Simulation summary

* V₄TiTaHf₂Ge₄ (space group Amm2, orthorhombic): r2SCAN mean atomic volume 16 A^3/atom
* Cd₃MgGe₂ (space group Pn-3m, cubic): r2SCAN mean atomic volume 23 A^3/atom
* Bi₈Te₃SeS₂ (space group Pm, monoclinic): r²SCAN+D3(BJ) mean atomic volume 32 A^3/atom
* GaInZn₂Ag₂S₆ (space group P1, triclinic): vdW-DF2 mean atomic volume 24 A^3/atom
* CaPd2Sn (space group Pmmn): r²SCAN+D3(BJ) mean atomic volume 21 A^3/atom
* Zn₅Ni₂La (space group Immm, orthorhombic): r2SCAN mean atomic volume 16 A^3/atom
* Zr₆Hf₂ON (space group Fm-3m, cubic): PBEsol mean atomic volume 18 A^3/atom
* SrGeH₆ (space group R-3m, rhombohedral): SCAN mean atomic volume 10 A^3/atom